We ran RPBE//r²SCAN+rVV10 on the removal of one surface atom as InCl3(g) on rearranged configuration of a-InGaZnO₄ with surface OH after HCl adsorption at 6.9 molecules/nm² (in-plane supercell area: 1.16 nm2) (remark: not checked against measurements; a rebuilt layer, which a real surface needn't reach; an upper bound; one patch of a glass that a learned potential made) and found that its lowest removal energy found among the sites, with any ligands supplied by the surface is 1.37 eV.
When wurtzite AlN(0001) sandwiched between short-circuited Ti(0001) electrodes (8 cation planes thick, hcp Ti strained to fit the film, single domain, at the interface that the polarization points toward) is calculated with r²SCAN+rVV10 (remark: not checked against measurements; the electrode is strained by up to 5.9%; an interface reacted; the film reconstructed here), the interplanar distance from the film's interfacial cation layer to the nearest electrode plane is 2.25 angstrom, the rumpling of the electrode's first atomic plane is 0.00 angstrom, the net Bader charge on the half of the electrode adjacent to the interface is 27.22 e/nm², the average atoms-in-molecules (AIM) charge q(N) of the film's outermost nitrogen is -1.89 e and the maximum N–cation rumpling at the film's termination (positive for N outward) is 3.33 angstrom.
We ran r²SCAN ΔSCF on r²SCAN+rVV10 geometries on an O atom (bonded to C and Al, and to Si of the surface) of intact adsorbed AlMe2(OiPr) on amorphous SiO2 with 4.1 OH per nm² (coverage 0.69 per nm²) (remark: not checked against measurements; one small patch, and a learned potential made the glass; the surface is metastable, as it has a lower form; at best metastable, as a reacted form is lower) and found that its chemical shift ΔE_b of the O 1s photoelectron line, taking O attached to C and Al in gas-phase AlMe₂(OiPr) as zero is 1.90 eV, its initial-state part of the O 1s shift (relative to O bonded to C and Al in gaseous AlMe2(OiPr)) is 2.62 eV and its final-state (screening) part of the O 1s shift (relative to O bonded to C and Al in gaseous AlMe2(OiPr)) is -0.72 eV.
We ran ωB97M-V//PBE0-D3(BJ) on the gas-phase reaction Zn(OtBu)2 + HF → ZnF(OtBu) + tBuOH (remark: not checked against measurements; the saddle lies below the separated products; the reactants first form a complex; the barrier from the reactants' complex may be much higher) and found that its apparent enthalpy barrier of the single step at 298 K, relative to infinitely separated reactants is -53.0 kJ/mol, its Gibbs free energy of activation at 298 K and 1 bar (one step, relative to separated reactants) is -9 kJ/mol, its Gibbs free energy of activation at 500 K and 1 bar (one step, relative to separated reactants) is 21 kJ/mol and its Gibbs free energy of activation at 700 K and 1 bar (one step, relative to separated reactants) is 53 kJ/mol.
When an O atom (bonded to 2 In and 2 Ga; 3.51 Å from the defect) at an O vacancy holding one H (charge +1; as H on metal; the missing O was bonded to 3 Ga; nearest metals Ga at 1.9 Å, Ga at 2.1 Å, Ga at 2.3 Å, In at 3.0 Å and Ga at 3.4 Å) in In-Ga-O in the amorphous phase (In:Ga at. ratio 1:5) is calculated with DFT-r2SCAN (remark: such values missed their lab check; a learned potential made the glass), the ¹⁷O NMR quadrupolar coupling parameter C_Q is 1.95 MHz and the asymmetry parameter η of the electric field gradient tensor is 0.80.
We ran HSE06-D3(BJ)//r²SCAN+rVV10 on the reaction O-H* + GaCl3 → O-GaCl2* + HCl on amorphous Al₂O₃ with 7.2 OH/nm² (1.11 nm² periodic slab model) (remark: not checked against measurements; one patch of a glass that a learned potential made; other bonds change too; the slab has a lower form) and found that its reaction energy to the adsorbed products, relative to the separated reactants is -1.20 eV, its ΔE_rxn (separated reactants → separated products) is -0.83 eV and its ΔE_des (gaseous product) is 0.37 eV.
We ran transition-state theory on r²SCAN+rVV10 on the reaction N-Hf(NEtMe)3* + NH3 + NH3 → N-Hf(NH2)(NEtMe)2* + HNEtMe + NH3 (co-reactant's ligand exchange; following N-H* + Hf(NEtMe)4 → N-Hf(NEtMe)3* + HNEtMe; the grafted Hf is bonded to one NH and one NH2 of the surface) on β-Si₃N₄(0001) with mixed NH₂ (6.0 per nm²) and NH (6.0 per nm²) termination (1.50 nm² simulation cell) (remark: this method missed its lab check on barriers; the products lie above the transition state) and found that its log10 of the surface reaction rate constant in s⁻¹, starting from the adsorbed state, at 100 °C is 1.3, its log10 of the surface reaction rate constant in s⁻¹, starting from the adsorbed state, at 200 °C is 3.5, its log10 of the surface reaction rate constant in s⁻¹, starting from the adsorbed state, at 300 °C is 4.9 and its log10 of the surface reaction rate constant in s⁻¹, starting from the adsorbed state, at 400 °C is 5.9.
We ran B2GP-PLYP-D3(BJ)//ωB97X-D3(BJ) on the gas-phase dissociative ionization e⁻ + YCl2(OMe) → YCl(OMe)⁺ + Cl + 2 e⁻ (remark: not checked against measurements) and found that its 0 K thermochemical threshold energy is 11.24 eV.
When an In atom (bonded to 6 O at 2.10 to 2.26 Å) in In-Ga-O in the amorphous phase (In:Ga at. ratio 1:1) (defect-free, melt-quenched sample 1) is calculated with HSE06 on r²SCAN geometries (remark: such values missed their lab check, which had only other elements; a learned potential made the glass), the QCC C_Q for In-115 is 226 MHz.
When a surface Ru atom (bonded to 6 Al and 4 Ru, and to Hf and I of the adsorbate; 0.1 Å above the adsorbate-free surface's top heavy atom; one of 2 alike) beside intact adsorbed HfI4 on bare RuAl(110) (coverage 1.00 per nm²) is calculated with RPBE ΔSCF on r²SCAN+rVV10 geometries (remark: its lab check passed, but had no case like this; partly dissociated, with a bond stretched by over 18%), the XPS chemical shift of Ru 3d5/2 from the substrate component is 0.35 eV.
When the gas-phase dissociative electron attachment e⁻ + PMe2(OtBu) → PMe2 + OtBu⁻ is calculated with PBE0-D3(BJ)//ωB97X-D3(BJ) (remark: not checked against measurements), the 0 K thermochemical threshold energy is 1.80 eV.
We ran r²SCAN+rVV10 on the reaction TiCl4 → TiCl3* + Cl* (dissociative adsorption) on unpassivated Ru(0001) surface (1.01 nm² simulation cell) and found that its ZPE(adsorbed state before reaction) − ZPE(separated reactants) is 0.01 eV.